DFT-r2SCAN run on CaMg₄Au₂ [#136], (111) surface plane finished: E_vac − E_F = 3.34 eV